Calculated properties

Task: estimate the r2SCAN result for monoclinic Rh2IrZn [#8].
Answer: states at the Fermi level per eV per atom of its element (Rh 4d) 1.16, states at the Fermi level per eV per atom of its element (Ir 5d) 1.22 and states at the Fermi level per eV per atom of its element (Zn 3d) 0.030

Task: estimate the r2SCAN result for monoclinic Nb2Mo4Al3C3 [#15].
Answer: states at the Fermi level per eV per atom of its element (Nb 4d) 0.85, states at the Fermi level per eV per atom of its element (Mo 4d) 1.24, states at the Fermi level per eV per atom of its element (Al 3p) 0.14 and states at the Fermi level per eV per atom of its element (C 2p) 0.089

Q: What does r2SCAN give for orthorhombic TbRhZn [#62]?
A: The states at the Fermi level per eV per atom of its element (Tb 5d) is 0.55, the states at the Fermi level per eV per atom of its element (Rh 4d) is 0.28 and the states at the Fermi level per eV per atom of its element (Zn 3d) is 0.008.

Task: estimate the r2SCAN result for monoclinic LiAu2Zn2 [#12].
Answer: states at the Fermi level per eV per atom of its element (Au 5d) 0.054 and states at the Fermi level per eV per atom of its element (Zn 3d) 0.005